crystal; space group; case; method; remark; result
3C-SiC; -; O atom occupying a C lattice site, defects of charge +2 at 1 × 10²⁰ cm⁻³, no scattering by free electrons or holes; r2SCAN + T-matrix and Boltzmann transport; "this method missed its lab check on dopants that give free carriers; the defect's scattering is probably a little low; may not be converged in the phonon mesh"; lattice thermal conductivity at 300 K (with only the defect's force-constant change) 282 W/(m K)
ZnInGaO4; R3m; Sb on Ga's site, ordered model, neutral, 1e20 defects/cm³, averaged over directions; PBEsol (partly with r2SCAN force constants) + T-matrix and Boltzmann transport; "the same calculation in r2SCAN missed its lab check; the real, disordered material conducts heat much less well"; "lattice thermal conductivity at 300 K (free paths limited by boundaries to 20 nm) 4.52 W/(m K); lattice thermal conductivity at 300 K (free paths limited by boundaries to 100 nm) 7.05 W/(m K); lattice thermal conductivity at 300 K (free paths limited by boundaries to 1000 nm) 10.9 W/(m K)"
zinc-blende AlP; F-43m; Na on Al's site, charge -2, no free-carrier scattering, 1e20 defects/cm³; PBEsol (partly with r2SCAN force constants) + T-matrix and Boltzmann transport; the same calculation in r2SCAN missed its lab check on dopants that give free carriers; lattice thermal conductivity at 300 K (with only the defect's mass change) 81.9 W/(m K)
beta-Si3N4; -; As atom occupying a N lattice site, N(6h) site, q = +2, off-site As resembling an interstitial-vacancy pair, phonon-electron scattering neglected, directionally averaged; r2SCAN + T-matrix and Boltzmann transport; "this method missed its lab check on dopants that give free carriers; the defect's scattering is probably a little low; rough, as it's largely extrapolated to long waves; this method makes the pure crystal's conductivity far too high"; lattice thermal conductivity at 300 K (1e21 defects/cm³) 18.0 W/(m K)
Ge; -; Hf on a lattice site, neutral, off-site Hf, vacancy–interstitial-like, defect concentration 1×10²⁰ cm⁻³; r2SCAN + T-matrix and Boltzmann transport; "this method missed its lab check; rough, as its electronic state depends on the k-points"; "lattice thermal conductivity at 300 K (free paths limited by boundaries to 20 nm) 4.94 W/(m K); lattice thermal conductivity at 300 K (free paths limited by boundaries to 100 nm) 7.28 W/(m K); lattice thermal conductivity at 300 K (free paths limited by boundaries to 1000 nm) 9.46 W/(m K)"
cubic BAs; -; Y atom occupying a B lattice site, neutral, off-site Y, vacancy–interstitial-like, defect concentration 1×10²⁰ cm⁻³; PBEsol (partly with r2SCAN force constants) + T-matrix and Boltzmann transport; "the same calculation in r2SCAN missed its lab check; from a small supercell, whose images affect the defect strongly"; "lattice thermal conductivity at 300 K (with only the defect's mass change) 190 W/(m K); lattice thermal conductivity at 300 K (with only the defect's force-constant change) 105 W/(m K)"
monoclinic HfO2; -; Li in an interstitial position, +1 charge state, excluding phonon scattering by free carriers, isotropic average; r2SCAN + T-matrix and Boltzmann transport; "this method missed its lab check on dopants that give free carriers; the defect's scattering is probably a little low; the host's anharmonic force constants fit less well than usual"; "lattice thermal conductivity at 300 K (1e17 defects/cm³) 13.0 W/(m K); lattice thermal conductivity at 300 K (1e18 defects/cm³) 13.0 W/(m K); lattice thermal conductivity at 300 K (1e19 defects/cm³) 12.9 W/(m K); lattice thermal conductivity at 300 K (1e20 defects/cm³) 11.9 W/(m K); lattice thermal conductivity at 300 K (1e21 defects/cm³) 8.23 W/(m K)"
MgO; -; vanadium atom occupying a Mg lattice site, defect conc. 1E20/cm³, zero charge, 3 unpaired e⁻; r2SCAN + T-matrix and Boltzmann transport; "this method missed its lab check; leaves out scattering by the defect's spin or reorientation"; "lattice thermal conductivity at 300 K (free paths limited by boundaries to 20 nm) 18.4 W/(m K); lattice thermal conductivity at 300 K (free paths limited by boundaries to 100 nm) 29.7 W/(m K); lattice thermal conductivity at 300 K (free paths limited by boundaries to 1000 nm) 40.1 W/(m K)"
GaSb; -; C atom occupying a Sb lattice site, defects of charge -1 at 1 × 10²⁰ cm⁻³, no scattering by free electrons or holes; r2SCAN + T-matrix and Boltzmann transport; this method missed its lab check on dopants that give free carriers; lattice thermal conductivity at 300 K (with only the defect's mass change) 26.5 W/(m K)
C; Fd-3m; Si on a lattice site, neutral charge state; PBEsol (partly with r2SCAN force constants) + T-matrix and Boltzmann transport; the same calculation in r2SCAN missed its lab check; "lattice thermal conductivity at 300 K (1e17 defects/cm³) 2300 W/(m K); lattice thermal conductivity at 300 K (1e18 defects/cm³) 2220 W/(m K); lattice thermal conductivity at 300 K (1e19 defects/cm³) 1750 W/(m K); lattice thermal conductivity at 300 K (1e20 defects/cm³) 923 W/(m K); lattice thermal conductivity at 300 K (1e21 defects/cm³) 383 W/(m K)"
corundum (Al2O3); -; Na in an interstitial position, direction-averaged, q = +1, n_def = 1e20 cm⁻³, carrier-phonon scattering not included; PBEsol (partly with r2SCAN force constants) + T-matrix and Boltzmann transport; "the same calculation in r2SCAN missed its lab check on dopants that give free carriers; the defect's scattering is probably a little low"; lattice thermal conductivity at 300 K (with only the defect's force-constant change, as if it had no mass) 31.6 W/(m K)
GaP; -; Zr atom occupying a Ga lattice site, defects of charge +1, ignoring scattering from mobile carriers; r2SCAN + T-matrix and Boltzmann transport; "this method missed its lab check on dopants that give free carriers; the defect's scattering is probably a little low"; "lattice thermal conductivity at 300 K (1e17 defects/cm³) 103 W/(m K); lattice thermal conductivity at 300 K (1e18 defects/cm³) 98.7 W/(m K); lattice thermal conductivity at 300 K (1e19 defects/cm³) 74.9 W/(m K); lattice thermal conductivity at 300 K (1e20 defects/cm³) 38.6 W/(m K); lattice thermal conductivity at 300 K (1e21 defects/cm³) 16.0 W/(m K)"
Si; -; Ir on a lattice site, zero net charge, N↑ − N↓ = 1; r2SCAN + T-matrix and Boltzmann transport; "this method missed its lab check; leaves out scattering by the defect's spin or reorientation; rough, as its electronic state depends on the k-points"; "lattice thermal conductivity at 300 K (1e17 defects/cm³) 162 W/(m K); lattice thermal conductivity at 300 K (1e18 defects/cm³) 147 W/(m K); lattice thermal conductivity at 300 K (1e19 defects/cm³) 106 W/(m K); lattice thermal conductivity at 300 K (1e20 defects/cm³) 46.6 W/(m K)"
GaAs; -; P atom occupying a Ga lattice site, charge state +1, 1 unpaired electron, free-carrier scattering neglected; r2SCAN + T-matrix and Boltzmann transport; "this method missed its lab check on dopants that give free carriers; the defect's scattering is probably a little low; leaves out scattering by the defect's spin or reorientation"; "lattice thermal conductivity at 300 K (1e17 defects/cm³) 42.4 W/(m K); lattice thermal conductivity at 300 K (1e18 defects/cm³) 40.8 W/(m K); lattice thermal conductivity at 300 K (1e19 defects/cm³) 32.8 W/(m K); lattice thermal conductivity at 300 K (1e20 defects/cm³) 17.5 W/(m K); lattice thermal conductivity at 300 K (1e21 defects/cm³) 5.69 W/(m K)"
AlAs; -; Li atom occupying an Al lattice site, defects of charge -2 at 1 × 10²⁰ cm⁻³, no scattering by free electrons or holes; r2SCAN + T-matrix and Boltzmann transport; "this method missed its lab check on dopants that give free carriers; the change in the bonds probably reaches beyond the atoms calculated"; lattice thermal conductivity at 300 K (with only the defect's mass change) 86.5 W/(m K)
AlN; -; Pb atom occupying an Al lattice site, direction-averaged, q = +1, n_def = 1e20 cm⁻³, carrier-phonon scattering not included; PBEsol (partly with r2SCAN force constants) + T-matrix and Boltzmann transport; "the same calculation in r2SCAN missed its lab check on dopants that give free carriers; from a small supercell, whose images affect the defect strongly"; lattice thermal conductivity at 300 K (with only the defect's mass change) 110 W/(m K)
InP; -; Y atom occupying an In lattice site, neutral, defect concentration 1 × 10²⁰ cm⁻³; PBEsol (partly with r2SCAN force constants) + T-matrix and Boltzmann transport; the same calculation in r2SCAN missed its lab check; "lattice thermal conductivity at 300 K (with only the defect's mass change) 44.1 W/(m K); lattice thermal conductivity at 300 K (with only the defect's force-constant change) 21.4 W/(m K)"
InAs; -; Si atom occupying an As lattice site, defects of charge -1, ignoring scattering from mobile carriers; PBEsol (partly with r2SCAN force constants) + T-matrix and Boltzmann transport; "the same calculation in r2SCAN missed its lab check on dopants that give free carriers; the defect's scattering is probably a little low; the host's gap nearly or wholly closes in this functional"; "lattice thermal conductivity at 300 K (1e17 defects/cm³) 20.8 W/(m K); lattice thermal conductivity at 300 K (1e18 defects/cm³) 20.8 W/(m K); lattice thermal conductivity at 300 K (1e19 defects/cm³) 20.4 W/(m K); lattice thermal conductivity at 300 K (1e20 defects/cm³) 17.7 W/(m K); lattice thermal conductivity at 300 K (1e21 defects/cm³) 11.1 W/(m K)"
β-Ga2O3; C2/m; interstitial Li, charge +1, no free-carrier scattering, 1e20 defects/cm³, axes b < c < a; PBEsol (partly with r2SCAN force constants) + T-matrix and Boltzmann transport; "the same calculation in r2SCAN missed its lab check on dopants that give free carriers; the defect's scattering is probably a little low"; "lattice thermal conductivity at 300 K (along a) 11.2 W/(m K); lattice thermal conductivity at 300 K (along b) 18.4 W/(m K); lattice thermal conductivity at 300 K (perpendicular to a and b) 14.7 W/(m K)"
c-BP; -; N atom occupying a P lattice site, neutral, defect concentration 1 × 10²⁰ cm⁻³; HSE06 (partly with r2SCAN force constants) + T-matrix and Boltzmann transport; the same calculation in r2SCAN missed its lab check; "lattice thermal conductivity at 300 K (free paths limited by boundaries to 20 nm) 31.1 W/(m K); lattice thermal conductivity at 300 K (free paths limited by boundaries to 100 nm) 86.4 W/(m K); lattice thermal conductivity at 300 K (free paths limited by boundaries to 1000 nm) 216 W/(m K)"
BN; F-43m; interstitial P, charge +1, no free-carrier scattering, 1e20 defects/cm³; PBEsol (partly with r2SCAN force constants) + T-matrix and Boltzmann transport; "the same calculation in r2SCAN missed its lab check on dopants that give free carriers; the defect's scattering is probably a little low"; lattice thermal conductivity at 300 K (with only the defect's force-constant change, as if it had no mass) 282 W/(m K)
GaN; -; Hf atom occupying a Ga lattice site, direction-averaged, q = +1, n_def = 1e20 cm⁻³, carrier-phonon scattering not included; HSE06 (partly with r2SCAN force constants) + T-matrix and Boltzmann transport; "the same calculation in r2SCAN missed its lab check on dopants that give free carriers; from a small supercell, whose images affect the defect strongly"; lattice thermal conductivity at 300 K (with only the defect's mass change) 119 W/(m K)
ZnSe; -; Mg atom occupying a Zn lattice site, neutral, defect concentration 1 × 10²⁰ cm⁻³; HSE06 (partly with r2SCAN force constants) + T-matrix and Boltzmann transport; the same calculation in r2SCAN missed its lab check; "lattice thermal conductivity at 300 K (free paths limited by boundaries to 20 nm) 4.00 W/(m K); lattice thermal conductivity at 300 K (free paths limited by boundaries to 100 nm) 7.81 W/(m K); lattice thermal conductivity at 300 K (free paths limited by boundaries to 1000 nm) 12.7 W/(m K)"
c-In2O3; -; B atom occupying an In lattice site, neutral B_In, C2 host site, B relaxed into an interstitial-vacancy-like configuration; r2SCAN + T-matrix and Boltzmann transport; "this method missed its lab check; rough, as it's largely extrapolated to long waves"; lattice thermal conductivity at 300 K (1e21 defects/cm³) 4.50 W/(m K)